DFT results

## monoclinic GeP (germanium phosphide) in C2/m, no. 12, 2D slab, 2-layer stack
DFT-LDA results
ionization energy: 4.95 eV

## orthorhombic AlGaN2 (1 0 0) surface in Pmn21, no. 31, t_film = 9.5 Å
GGA-PBEsol results
ionization energy: 5.93 eV

## TiSiC2 in P63mc, (11-20) surface, 8.1 Å film
GGA-PBE results
ionization energy: 4.32 eV

## KF in Fm-3m, (001) surface, 13.6 Å film
PBE+D3(BJ) results
ionization energy: 5.97 eV
measured: KF (Fm-3m): ionisation energy = 10.44 eV (photoelectric threshold)